Crystal; System; Theory; Remark; Bader charge on the attacked P atom [e]; Bader charge of the double-bond O [e]
P-doped amorphous SiO2 (PSG) with eight Si atoms for every P atom (simulation cell Si32P4O74); reaction P=O + HCl → P(Cl)-OH of one molecule with one P=O bond, at one 1.45 Å bond picked as typical, with the attacked P bonded to O at 1.45, O at 1.55, O at 1.55 and O at 1.59 Å, and the double bond's O to 1 P, before the molecule comes; r²SCAN+rVV10; the glass is a bond-switching model; 3.78; -1.48
BPSG with an atomic ratio B:P:Si = 3:2:14 (modeled as Si28B6P4O75); reaction P=O + H2 → P(H)-OH of one molecule with one P=O bond, at one 1.45 Å bond picked as typical, with the attacked P bonded to O at 1.45, O at 1.57, O at 1.57 and O at 1.58 Å, and the double bond's O to 1 P, before the molecule comes; r²SCAN+rVV10; the glass is a bond-switching model; 3.77; -1.46